ReRb<sub>2</sub>F<sub>6</sub> in P-3m1 | r2SCAN meta-GGA | unsigned quadrupole coupling constant (QCC) of Re 313 MHz | frequency of the uppermost Re NQR line 93.8 MHz | zz component of the F electric-field-gradient tensor in its principal axis system 10.6 ×10²¹ V/m² | EFG asymmetry parameter η at the F site 0.08
Zr3Pd2PtZn3 in P-62m | r2SCAN meta-GGA | average Bader volume of Zr 14.3 Å^3 | average Bader volume of Pd 22.6 Å^3 | average Bader volume of Pt 22.8 Å^3 | average Bader volume of Zn 14.9 Å^3
C<sub>2</sub>H<sub>10</sub>N<sub>2</sub>Nd<sub>2</sub>O<sub>16</sub>S<sub>4</sub> in P-1 | r2SCAN+rVV10 (remark: 4f levels left out) | theoretical smallest valence-to-conduction band separation at the same k-point 6.45 eV
BaSrZnAl in R3m | r2SCAN+rVV10 | average Bader volume of Ba 44.8 Å^3 | average Bader volume of Sr 40.0 Å^3 | average Bader volume of Zn 32.6 Å^3 | average Bader volume of Al 32.3 Å^3
ScCl3·6H2O in P21/c | r2SCAN+rVV10 | B/G 2.31 | speed of longitudinal sound waves 4.10 km/s | shear-wave speed c<sub>s</sub> 2.15 km/s | Debye-averaged speed of sound 2.40 km/s | θ<sub>D</sub> 322 K | minimal lattice thermal conductivity (k<sub>min</sub>) 0.95 W/mK
Ru<sub>2</sub>NbSc in P4/mmm | r2SCAN meta-GGA | CIELAB lightness L* 80 | a* coordinate in CIELAB color space -1 | b* 4 | CIE 1976 a,b chroma 4
TlLiHPO<sub>3</sub> in C2 | HSE06 hybrid DFT | theoretical E<sub>g</sub> 5.14 eV
Cs6SI2Br2 in C2/m | r2SCAN+rVV10 | average Bader volume of Cs 41.7 Å^3 | average Bader volume of S 46.1 Å^3 | average Bader volume of I 63.6 Å^3 | average Bader volume of Br 48.3 Å^3
ZrNiAl in Pnma | r2SCAN meta-GGA | formation energy per atom -0.63 eV/atom
Sr2LaNbN4 in Pmn21 | r2SCAN meta-GGA | ⟨q<sub>Bader</sub>⟩(Sr) 1.46 e | ⟨q<sub>Bader</sub>⟩(La) 1.85 e | ⟨q<sub>Bader</sub>⟩(Nb) 2.24 e | ⟨q<sub>Bader</sub>⟩(N) -1.75 e
Cu6ZnGa2 in C2/m | r2SCAN meta-GGA | real permittivity ε′ at 633 nm -11 | imaginary part of the relative permittivity at 633 nm 11
CrNi3Ir in P21/m | r2SCAN meta-GGA | ω<sub>p</sub> 2.21 eV | rms Fermi velocity ⟨v_F²⟩^(1/2) 1.41 ×10⁵ m/s | ρ<sub>0</sub> × λ 16.0 ×10⁻¹⁶ Ω m² | lowest plasma frequency ω<sub>p</sub> 1.71 eV | ħω_p (max) 2.78 eV | product of bulk resistivity and mean free path (ρ<sub>0λ</sub>) along the optimal axis 10.4 ×10⁻¹⁶ Ω m²